RbB2F7 [C2] by HSE06, on the structure from r²SCAN+rVV10, of the electrons alone, at long wavelengths => refractive index in HSE06 1.306, birefringence in HSE06 0.015
CaSn [Cmcm] by r²SCAN+rVV10 => net magnetic moment 0.00 μB/atom